We ran MACE-MPA-0 (machine-learned potential) on neutral Al<sub>i</sub> in Sr<sub>3</sub>NiAl<sub>3</sub>Ge<sub>2</sub> (P31m, no. 157) (vs. pure elements, 27 atoms/cell) and found that its E<sub>form</sub> is 0.49 eV.

When Cu<sub>Zn</sub> in Mg<sub>2</sub>ZnS<sub>2</sub>Se (Cmc2<sub>1</sub>, no. 36) (1 of 8 replaced) is calculated with hybrid DFT (HSE06), the cell parameter a is 12.04 angstrom, the b lattice parameter is 7.001 angstrom, the c is 6.503 angstrom, the average distance from the dopant site to its 4 nearest neighbors is 2.384 angstrom and the lattice volume change on a per-atom basis is -0.249 %.

We ran DFT (PBEsol) on the (11-20) surface of In3Ga2P4Sb (R3m) (4.1 Å film) and found that its electron affinity (EA) is 3.78 eV.

When the (100) surface of Pu2Ni2Sn (P4/mbm) (7.0 Å film) is calculated with DFT (PBEsol) (remark: not the ground state), the DOS within ~0.2 eV of E<sub>F</sub> is 3.305 states/eV per atom, the electron spin polarization in an energy window around E<sub>F</sub> is 88.15 % and the largest atomic spin magnetic moment is 4.965 Bohr magnetons.

When Hf<sub>3</sub>Mn<sub>3</sub>GaSb<sub>2</sub> (P-62m, no. 189) is calculated with PET-OMat-S (machine-learned potential), the shear modulus (VRH average) is 10.10 GPa, the Hill-averaged Young's modulus is 29.48 GPa, the second-order elastic constant C<sub>11</sub> is 151.9 GPa, the second-order elastic constant C<sub>12</sub> is 137.9 GPa, the second-order elastic constant C<sub>13</sub> is 105.1 GPa and the second-order elastic constant C<sub>33</sub> is 123.9 GPa.

We ran DFT (PBEsol) on Ti3Co2Cu (P-3m1) and found that its DOS within ~0.2 eV of E<sub>F</sub> is 1.047 states/eV per atom, its electron spin polarization in an energy window around E<sub>F</sub> is 18.04 % and its largest atomic spin magnetic moment is 0.517 Bohr magnetons.

When the (100) surface of Mo2Sb3 (C2/m) (11.8 Å film) is calculated with DFT (PBEsol), the workfunction is 4.81 eV.

When the (010) facet of MgZnTe<sub>2</sub> (Pna2<sub>1</sub>, no. 33) (thickness t = 8.9 Å) is calculated with vdW-DF3-opt2, the calculated direct band gap is 2.247 eV.

When Sr<sub>2</sub>GaGeN (P2<sub>1</sub>/m, no. 11) is calculated with PET-OMat-S (machine-learned potential), the shear modulus (VRH average) is 31.87 GPa, the Hill-averaged Young's modulus is 78.23 GPa, the isotropic Poisson ratio (VRH) is 0.227, the speed of sound (longitudinal, polycrystalline) is 4.429 km s⁻¹, the transverse acoustic velocity v<sub>T</sub> in polycrystalline form is 2.631 km s⁻¹ and the Debye characteristic temperature from elastic data is 301.0 K.

When neutral Ti<sub>Cu</sub> in Ti<sub>4</sub>MnCu (P4/mmm, no. 123) (vs. pure elements, 24 atoms/cell) is calculated with DFT (r2SCAN) (remark: doubtful: the cells may be in different spin or electronic states, so their differences needn't come from the stated change), the E<sub>form</sub> is 0.72 eV.

We ran DFT (PBEsol) on Sb<sub>Te</sub> in MnTe (I-4m2, no. 119) (1 of 16 replaced) and found that its ΔE<sub>sub</sub> is 1.59 eV.

When Te substituting for S (site 1 of 3) in orpiment (As2S3) (P21/c) (1 in 24) is calculated with rVV10 (remark: doubtful: the cell isn't fully relaxed), the ΔE<sub>sub</sub> is 0.52 eV.

When FeCo<sub>3</sub>Pd<sub>2</sub> (P3m1, no. 156) is calculated with PET-OMat-S (machine-learned potential), the shear modulus (VRH average) is 59.91 GPa, the Hill-averaged Young's modulus is 158.6 GPa, the second-order elastic constant C<sub>11</sub> is 237.8 GPa, the second-order elastic constant C<sub>12</sub> is 111.4 GPa, the second-order elastic constant C<sub>13</sub> is 91.66 GPa and the second-order elastic constant C<sub>33</sub> is 281.5 GPa.

We ran HSE06+D3(BJ) on Sc<sub>Ta</sub> in TaS<sub>2</sub> (R-3m, no. 166) (dopant: Sc, 8.33%) (remark: doubtful: the cells may differ in a second way, such as a distortion that only some of them made, so their differences needn't come from the stated change) and found that its DOS within ~0.4 eV of E<sub>F</sub> is 0.202 states/eV per atom.

We ran r2SCAN+SOC on PtSnS (Pca21) and found that its calculated E<sub>gap</sub> is 0.78 eV.

We ran DFT (LDA) on the (110) surface of Ag2In2GeO6 (C2/m) (9.4 Å film) and found that its calculated E<sub>gap</sub> is 0.65 eV.